crystal; system; theory; remark; result
gas-phase protonolysis Al(CH3CH(CH3)O)(CH3)2 + PH3 → Al(CH3CH(CH3)O)(CH3)(PH2) + CH4; -; CCSD(T)//ωB97X-D3(BJ); the same calculation in ωB97M-V missed its lab check on activation energies; ΔH‡ (298 K, singlet path, vs. separated reactants) 108.4 kJ mol⁻¹
SiCl(CH3)3 + PH3 → CH3SiCl(CH3)PH2 + CH4 (gas-phase protonolysis); -; PBE0-D3(BJ)//ωB97X-D3(BJ); the same calculation in ωB97M-V missed its lab check on activation energies; ΔH‡ (298 K, singlet path, vs. separated reactants) 247.1 kJ mol⁻¹
gas-phase protolysis Rh(MeCp)(chd) + CH3SH → Rh(CH3S)(chd) + MeCpH; MeCpH: 1-methylcyclopentadiene, chd: 1,3-cyclohexadiene; r2SCAN-D4//ωB97X-D3(BJ); "the same calculation in ωB97M-V missed its lab check on activation energies; the saddle lies below the separated products; part of the path wasn't followed, so the barrier may be higher"; ΔH‡ (298 K, singlet path, vs. separated reactants) 53.5 kJ mol⁻¹
the gas-phase reaction WCl5 + SiH3OH → W(OSiH3)Cl4 + HCl; "second reactant: a molecular model of a lone silanol, in its smallest model; surface modeled: silica"; CCSD(T)//ωB97X-D3(BJ); "not checked against measurements; strong spin-orbit coupling is left out; its basis overbinds saddles with such heavy atoms, so the barrier is probably too low"; ΔH‡(298 K) relative to separated reactants on the doublet surface -8.8 kJ mol⁻¹
the gas-phase abstraction Ru(cymene)(tmm) + F → Ru(cyclo[C(C(CH3)2)CHCHC(CH3)CHCH])(tmm) + HF; cymene: p-cymene, tmm: trimethylenemethane; PW6B95-D3(BJ)//ωB97X-D3(BJ); the same calculation in ωB97M-V missed its lab check on activation energies; ΔH‡(298 K) relative to separated reactants on the doublet surface -159.0 kJ mol⁻¹
the gas-phase abstraction Rh(EtCp)(CO)2 + NH2 → Rh(cyclo[C(CHCH3)CHCHCHCH])(CO)2 + NH3; -; PW6B95-D3(BJ)//ωB97X-D3(BJ); the same calculation in ωB97M-V missed its lab check on activation energies; ΔH‡(298 K) relative to separated reactants on the doublet surface 11.1 kJ mol⁻¹
homogeneous gas reaction in which Al(CH3)2Cl and GeH4 swap ligands to yield AlH(CH3)Cl and GeH3CH3; -; PW6B95-D3(BJ)//ωB97X-D3(BJ); not checked against measurements; ΔH‡ (298 K, singlet path, vs. separated reactants) 110.5 kJ mol⁻¹
the gas-phase protolysis SiHCl2OCH3 + CH3OH → SiHCl(OCH3)2 + HCl; -; PW6B95-D3(BJ)//ωB97X-D3(BJ); "the same calculation in ωB97M-V missed its lab check on activation energies; part of the path wasn't followed, so the barrier may be higher"; ΔH‡ (298 K, singlet path, vs. separated reactants) 45.6 kJ mol⁻¹